Simulation summary

kotulskite (PdTe) [P63/mmc, No. 194], (11-20) slab, 8.3 Å film by vdW-DF3-opt1 → density of states within about 0.2 eV of the Fermi energy 0.518 states/eV per atom
ordered Ba0.5Sr1.5Zn [P4mm, No. 99] by r2SCAN+SOC → density of states within about 0.2 eV of the Fermi energy 0.825 states/eV per atom
Fe4NiPt4(1 0 0) surface [I4/mmm, No. 139], 12.1 Å film by DFT-r2SCAN → density of states within about 0.2 eV of the Fermi energy 0.731 states/eV per atom, spin polarisation near the Fermi level -62.35 %, highest spin moment of any atom 3.262 Bohr magnetons
TiNbSb [I4mm], (100) surface, 8.8 Å film by DFT-r2SCAN → density of states within about 0.2 eV of the Fermi energy 0.844 states/eV per atom
YNi2Sb2 [P4/nmm], (100) surface, 4.4 Å film by DFT-r2SCAN → density of states within about 0.2 eV of the Fermi energy 0.589 states/eV per atom
OZr2 [P-3m1, No. 164] by DFT-r2SCAN → density of states within about 0.2 eV of the Fermi energy 0.292 states/eV per atom, ⟨vF⟩ 5.583 10⁵ m/s
Cu4Zn4Al [I4/mmm] by DFT-PBEsol → density of states within about 0.2 eV of the Fermi energy 0.228 states/eV per atom
CaCuMg(1 0 0) surface [P4/nmm, No. 129], 16.9 Å film by DFT-PBEsol → density of states within about 0.2 eV of the Fermi energy 0.689 states/eV per atom
Au3Bi2Sn2(1 1 0) surface [C2/m, No. 12], 12.1 Å film by DFT-r2SCAN → density of states within about 0.2 eV of the Fermi energy 0.420 states/eV per atom
RuSc2Sn, thin (110)-oriented layer, about 9 Å thick (on the ordered crystal's own axes), with Rh for the outermost Ru by DFT-HSE06 → density of states within about 0.2 eV of the Fermi energy 0.521 states/eV per atom
Ti2VSi2Ge [Cmmm], (010) surface, 12.8 Å film by r2SCAN+SOC → density of states within about 0.2 eV of the Fermi energy 0.571 states/eV per atom
Cu3Ni4Ti(1 0 0) surface [I4/mmm, No. 139], 5.5 Å film by DFT-r2SCAN → density of states within about 0.2 eV of the Fermi energy 0.708 states/eV per atom
CuPd3Zn(0 0 1) surface [Cmcm, No. 63], 4.0 Å film by DFT-r2SCAN → density of states within about 0.2 eV of the Fermi energy 0.588 states/eV per atom
Hf3Mn4Ta [P4/mmm, No. 123] by DFT-r2SCAN → density of states within about 0.2 eV of the Fermi energy 0.818 states/eV per atom, spin polarisation near the Fermi level -67.93 %, highest spin moment of any atom 1.713 Bohr magnetons
GaNi2Zr, thin (110)-oriented layer, about 8 Å thick by MVS → density of states within about 0.2 eV of the Fermi energy 0.581 states/eV per atom
IrGaGe2 [Cmcm], (110) surface, 7.1 Å film by DFT-PBEsol → density of states within about 0.2 eV of the Fermi energy 0.406 states/eV per atom
Nb4Si3Ta(1 0 0) surface [I4/mcm, No. 140], 10.0 Å film by r2SCAN+SOC → density of states within about 0.2 eV of the Fermi energy 0.736 states/eV per atom
Ni2PdZn3, thin (110)-oriented layer, about 8 Å thick, with Pt for the outermost Ni by BEEF-vdW (remark: doubtful) → density of states within about 0.2 eV of the Fermi energy 0.527 states/eV per atom
Pd2SbY(11-20) surface [P63/mmc, No. 194], 11.3 Å film by HSE03 → density of states within about 0.2 eV of the Fermi energy 0.448 states/eV per atom
MnMo2V6(0 1 0) surface [C2/m, No. 12], 8.5 Å film by MS-B86bl → density of states within about 0.2 eV of the Fermi energy 1.028 states/eV per atom
S3SeTaW [Cm, No. 8] by HSEsol → density of states within about 0.2 eV of the Fermi energy 0.334 states/eV per atom
LaYFe2CGe2 [Cm], (010) surface, 6.0 Å film by DFT-PBEsol → density of states within about 0.2 eV of the Fermi energy 0.807 states/eV per atom, spin polarisation near the Fermi level -2.18 %, highest spin moment of any atom 1.295 Bohr magnetons
Ni4PdPt3 [P4mm, No. 99] by DFT-r2SCAN → density of states within about 0.2 eV of the Fermi energy 0.984 states/eV per atom, spin polarisation near the Fermi level -63.75 %, highest spin moment of any atom 1.007 Bohr magnetons
LaRu2B2 [Fddd], (010) surface, 9.1 Å film by HSE03 → density of states within about 0.2 eV of the Fermi energy 0.432 states/eV per atom